DFT results

Sc6Sn2C (P-3m1), at the lattice parameters of Sc6Sn2O; BEEF-vdW (remark: doubtful: the average over energy may be far from the value at the Fermi level itself, and can even change the other way); density of states within about 0.2 eV of the Fermi energy: 1.249 states/eV per atom
RuAu7 (Fm-3m); vdW-DF3-opt1; density of states within about 0.2 eV of the Fermi energy: 0.885 states/eV per atom
In4AlN3As2 (Cm), -1% uniaxial strain along [010]; DFT-HSE06; density of states within about 0.2 eV of the Fermi energy: 0.052 states/eV per atom; strain energy: 0.750 meV per atom; longitudinal stress in uniaxial tension (+) or compression (−): -1.199 GPa
Ni3Sb4 (C2/m), under 7.5 GPa pressure; DFT-r2SCAN; density of states within about 0.2 eV of the Fermi energy: 0.444 states/eV per atom
VPtTe4 (P2/m); vdW-DF2; density of states within about 0.2 eV of the Fermi energy: 0.672 states/eV per atom; degree of spin polarisation around EF: 46.26 %; maximum atom-resolved spin moment: 1.646 μ_B
Si5Ge3C2 (Cm), under 12 GPa pressure; DFT-r2SCAN; density of states within about 0.2 eV of the Fermi energy: 0.065 states/eV per atom
Rh3ReAs4 (Pm), (001) in-plane biaxial strain of -2%; HSEsol; density of states within about 0.2 eV of the Fermi energy: 0.389 states/eV per atom; strain energy: 11.95 meV per atom; direction-averaged in-plane stress σip (positive for tension): -6.472 GPa
TiTa2Mo5 (I4/mmm); DFT-PBEsol; density of states within about 0.2 eV of the Fermi energy: 0.741 states/eV per atom
WMo2Ni2 (I4mm), -2.4% strain along the [001] axis, no transverse cell relaxation; r2SCAN+rVV10; density of states within about 0.2 eV of the Fermi energy: 0.296 states/eV per atom
rock-salt cadmium oxide, -4.5% [001] uniaxial strain; DFT (LDA); density of states within about 0.2 eV of the Fermi energy: 0.122 states/eV per atom; strain energy: 17.43 meV per atom; longitudinal stress in uniaxial tension (+) or compression (−): -10.48 GPa
Sc4PdPt2Ga (R-3m), +1.5% uniaxial strain along [0001], other dimensions held; DFT-HSE06; density of states within about 0.2 eV of the Fermi energy: 0.471 states/eV per atom; strain energy: 2.514 meV per atom; longitudinal stress in uniaxial tension (+) or compression (−): 2.825 GPa
In5Au2SnSb (Imm2); DFT-r2SCAN; density of states within about 0.2 eV of the Fermi energy: 0.376 states/eV per atom
In3AlAs4 (R-3m), at the lattice parameters of In3AlP4; DFT-PBEsol (remark: doubtful); density of states within about 0.2 eV of the Fermi energy: 0.430 states/eV per atom
BaAu2AlGa (Pmm2), shear strain of +3.6% between the [010] and [001] directions; vdW-DF2; density of states within about 0.2 eV of the Fermi energy: 0.594 states/eV per atom
YScPt2 (P4/mmm); LDA (VWN); density of states within about 0.2 eV of the Fermi energy: 0.618 states/eV per atom; mean carrier speed at the Fermi energy: 6.156 10⁵ m/s
Ta2Ir5Fe (Amm2); DFT-r2SCAN; density of states within about 0.2 eV of the Fermi energy: 0.554 states/eV per atom; degree of spin polarisation around EF: -24.02 %; maximum atom-resolved spin moment: 2.550 μ_B
L12 Fe3Ga, -1.5% [111] uniaxial strain; DFT (LDA); density of states within about 0.2 eV of the Fermi energy: 0.798 states/eV per atom; mean carrier speed at the Fermi energy: 2.586 10⁵ m/s; degree of spin polarisation around EF: 5.89 %; maximum atom-resolved spin moment: 2.160 μ_B; strain energy: 2.840 meV per atom; longitudinal stress in uniaxial tension (+) or compression (−): -5.274 GPa [experiment: unstrained Fe3Ga (Fm-3m): ordered moment 2.18 μB (for Fe, 298 K, site D)]
Sr2Sn2Bi (Cmmm); BLYP; density of states within about 0.2 eV of the Fermi energy: 0.375 states/eV per atom
Co2Ni2GeSi (P4mm), at the lattice parameters of Pt2Ni2GeSi; DFT-HSE06; density of states within about 0.2 eV of the Fermi energy: 0.355 states/eV per atom; degree of spin polarisation around EF: -5.11 %; maximum atom-resolved spin moment: 2.078 μ_B
HfPt7 (I4/mmm); DFT-PBEsol; density of states within about 0.2 eV of the Fermi energy: 0.891 states/eV per atom
Al4Fe2IrRh (P4/mmm); DFT-PBEsol; density of states within about 0.2 eV of the Fermi energy: 0.734 states/eV per atom
Ti4CoCu (P4/mmm); r2SCAN+SOC; density of states within about 0.2 eV of the Fermi energy: 0.557 states/eV per atom; maximum atom-resolved spin moment: 1.080 μ_B; largest single-atom μ_orb (magnitude): 0.033 μ_B
Ni2CuZn (Fm-3m), at the lattice parameters of Ni2CuSn; DFT-PBEsol; density of states within about 0.2 eV of the Fermi energy: 0.369 states/eV per atom; mean carrier speed at the Fermi energy: 4.883 10⁵ m/s; maximum atom-resolved spin moment: 0.000 μ_B
Ti5Se4 (I4/m); DFT-HSE06; density of states within about 0.2 eV of the Fermi energy: 0.530 states/eV per atom